N-phase sodium niobium oxide by HSE06 -> calculated E_g 4.30 eV; vs measured: NaNbO3 (Pbcm): band gap = 3.4 eV (approximate typical value)
B2 N1 Ni2 Sr1 (space group I4/mmm) by r²SCAN -> cell volume per atom 11.2 Å³ per atom
I3 Rh1 Te6 (space group R-3c) by r2SCAN+D4 -> energy separation between the VBM and the opposite-spin valence band edge 0.00 eV
Ac2 Be1 O4 (space group P2_1/c) by r²SCAN -> crystal density 9.10 g/cc, crystal binding energy relative to isolated atoms 6.59 eV/atom
Cl2 N1 Nb1 (space group Imm2) by r2SCAN+rVV10 -> net spin moment 0.00 μB per atom
Ba2Cd2SbAs2 (space group C2/m) by r2SCAN+rVV10 -> crystal density 6.03 g/cc, energy relative to the most stable decomposition products 24 meV/atom, crystal binding energy relative to isolated atoms 3.20 eV/atom
Th(CN2)2 (space group P4/mmm) by HSE06 -> calculated E_g 1.80 eV
Br1 Cl1 Tl2 (space group R-3m) by r2SCAN+rVV10 -> cell volume per atom 34.0 Å³ per atom
Cl2 Nb1 S2 (space group C2/m) by optB86b-vdW -> net spin moment 0.00 μB per atom
Ca1 N3 Ti2 (space group P-3m1) by PET-MAD, harmonic, on a structure that the potential relaxed and DFT didn't -> lowest zone-center optical phonon frequency (MLIP, imaginary shown as negative) 164 1/cm, MLIP highest zone-center phonon frequency without the non-analytical correction 660 1/cm, lowest phonon frequency at cell-doubling wavevectors from a machine-learning potential (negative if imaginary) 106 1/cm, most negative phonon frequency (MLIP, 0 if no imaginary modes) 0 1/cm, maximum phonon frequency (machine-learning potential) 664 1/cm, first moment of the normalised phonon DOS from a machine-learned potential 372 1/cm
AgSnCl3 (space group R3c) by r2SCAN+rVV10 -> crystal density 4.10 g/cc, energy relative to the most stable decomposition products 37 meV/atom, crystal binding energy relative to isolated atoms 3.08 eV/atom
Cu2 Li1 Ta1 Te4 (space group P-42m) by r2SCAN, of the electrons alone -> refr. index 2.565, Δn 0.415